We ran r2SCAN+D4 on a neutral vacant S site (site 2 of 4) in AgPS4 (P-1) (36-atom host supercell, chemical potentials taken from the elemental phases) (remark: doubtful) and found that its ΔEf is 0.90 eV.

We ran MS-PBEl on neutral antisite Rh on the Ge sublattice in Sr2RuRhGe2 (P-4m2) (24-atom host supercell, chemical potentials taken from the elemental phases) (remark: doubtful: it includes the strain energy of another functional's geometry) and found that its ΔEf is 2.42 eV.

We ran DFT (PBEsol) on neutral antisite Fe on the Ni sublattice in FePt4Ni4 (I4/mmm) (27-atom host supercell, chemical potentials taken from the elemental phases) and found that its ΔEf is -0.17 eV.

When a neutral vacant As site (site 1 of 2) in Ga6AlP5As2 (Cm) (42-atom host supercell, chemical potentials taken from the elemental phases) is calculated with r2SCAN+D3(BJ)-ATM, the ΔEf is 3.82 eV.

We ran DFT (r2SCAN) on a neutral vacant Ir site (site 3 of 5) in ScHf3Ir12 (P4/mmm) (32-atom host supercell, chemical potentials taken from the elemental phases) and found that its ΔEf is 2.78 eV.

When a neutral vacant As site (site 1 of 3) in Ga3B3NAs5 (P2) (24-atom host supercell, chemical potentials taken from the elemental phases) is calculated with DFT (r2SCAN), the ΔEf is 0.82 eV.

When a neutral B interstitial in Ba2Pt3ZnSi4 (P-4m2) (30-atom host supercell, chemical potentials taken from the elemental phases) is calculated with DFT (r2SCAN), the ΔEf is 1.03 eV.

We ran rev-vdW-DF2 on a neutral W-on-Ru antisite (site 1 of 3) in WMo2Ru5 (Fmm2) (32-atom cell, from the pure elements) (remark: doubtful: it includes the strain energy of another functional's geometry) and found that its ΔEf is 0.88 eV.

We ran hybrid DFT (HSE06) on a neutral B interstitial in Pd12AgSn3 (P4/mmm) (32-atom host supercell, chemical potentials taken from the elemental phases) (remark: doubtful: it includes the strain energy of another functional's geometry) and found that its ΔEf is -0.81 eV.

We ran r2SCAN+D3(BJ) on a neutral vacant Pt site (site 2 of 4) in Pt2Se3Te (P3m1) (36-atom host supercell, chemical potentials taken from the elemental phases) and found that its ΔEf is 2.33 eV.

When neutral antisite N on the Cr sublattice in Z phase (NbCrN) (24-atom host supercell, chemical potentials taken from the elemental phases) is calculated with DFT (r2SCAN), the ΔEf is 1.77 eV.

When a neutral vacant Fr site in FrNbOBr4 (C2) (35-atom host supercell, chemical potentials taken from the elemental phases) is calculated with vdW-DF-cx (remark: doubtful: it includes the strain energy of another functional's geometry), the ΔEf is 4.57 eV.